First-principles data

crystal, symmetry, case, theory, remark, result
Hf2InLi, No. 123, -, HISS, -, calculated E_gap 0.00 eV
MoCu2Ni, P4/mmm, -, r2SCAN, "doubtful: a missing or small moment may come from starting with too little spin, or none", formation enthalpy 0.42 eV/atom
Nb2Pt, No. 140, at 6 GPa, r2SCAN+SOC, -, mean atomic volume 17.2 Å3/atom
GaMoNbSc, No. 35, -, r2SCAN+SOC, -, D(E) averaged from about 0.4 eV below to about 0.4 eV above EF 0.655 states/eV per atom
BiS2SbTe, No. 10, -, vdW-DF2, -, average electron effective mass 0.18 m_e
AlGaI6Sn, No. 146, uniaxial strain ε = +0.5% along [1-100], rVV10, -, mean atomic volume 40.5 Å3/atom
ZnGePAs, R3m, -, r2SCAN, without LO-TO splitting, ω_max(Γ) 380 cm⁻¹
PdSiTi, No. 186, -, PET-OMat-S (machine-learned potential), -, C44 61.19 GPa; VRH Poisson's ratio 0.331; polycrystalline P-wave velocity 5.727 km/s; vt (polycrystal) 2.876 km/s; elastic Debye temperature θD 386.1 K
Cs2Na2HgP2, R-3m, -, DD-PBE0, -, calculated E_gap 1.90 eV
BaIO6RbSr, No. 146, -, r2SCAN, -, incompressibility 49 GPa
AsNiSc, No. 216, in the unit cell of ScPdAs, EV93, -, net spin moment 0.00 μ_B/atom
Be4CdSe8Zn3, No. 1, -, MACE-MPA-0 (machine-learned potential), -, incompressibility 65 GPa
AlNbO4, No. 13, "(100) biaxial strain, ε = -2%", PBEsol, -, frequency of the lowest Γ-point optical mode (negative values denote imaginary frequencies) 150.1 cm⁻¹; ε∞ (isotropic average) 5.096; long-wavelength index of refraction (isotropic average) 2.257
Cd2N2Sr, No. 164, -, PBEsol, -, mean atomic volume 16.3 Å3/atom
AlCo4Ga5Pt2, No. 139, -, vdW-DF2, -, D(E) averaged from about 0.4 eV below to about 0.4 eV above EF 0.417 states/eV per atom
NbSi2Ti2, No. 127, -, HSE06, -, D(E) averaged from about 0.2 eV below to about 0.2 eV above EF 0.340 states/eV per atom; modulus of rigidity (Hill average) 114.5 GPa; Hill-averaged Young's modulus 282.0 GPa; C11 368.5 GPa; C12 98.82 GPa; C13 114.1 GPa